Calculated properties

At the r2SCAN, averaged at 300 K level, trigonal MoAsTe2 in P-3m1 shows a direction-averaged hole mass of 2.16 m_0.

According to r2SCAN meta-GGA, tetragonal Ta2O5 (ditantalum pentoxide) in I4/mmm has a total magnetic moment per atom of 0.0 μ_B/atom.

According to r2SCAN+rVV10, antifluorite dimagnesium germanide in Fm-3m has a calculated band gap Eg of 0.4 eV. In experiments on Mg2Ge (Fm-3m), the band gap is 0.53 eV (300 K, indirect).

According to r2SCAN meta-GGA, YRu3Si2 in P6/mmm has a formation enthalpy of -0.7 eV per atom.

At the r2SCAN, of the electrons alone, at long wavelengths level, monoclinic ZnLiI5 in Cm shows an optical birefringence of 0.624.

At the r2SCAN meta-GGA level, SrHgTi2O6 in P42/nmc shows a formation enthalpy of -2.8 eV per atom.

At the HSE06 with spin-orbit coupling level, rhombohedral Sc2CI2 in R-3m shows a signed inversion gap at the HSE06 level (positive if normal, negative if inverted) of 1.90 eV, a HSE06+SOC band gap of 0.40 eV and a HSE06 topologically non-trivial gap of 0.00 eV.

At the r2SCAN+rVV10 level, rhombohedral CsSi4Se10H3 in R3 shows a formation enthalpy of -0.5 eV per atom.